Formula & Symmetry & Theory & Remark & ω_max(Γ) [cm^-1] \\
\hline
TiPb3O6 & P4/mmm & SevenNet-l3i5 (machine-learned potential) & without LO-TO splitting & 681 \\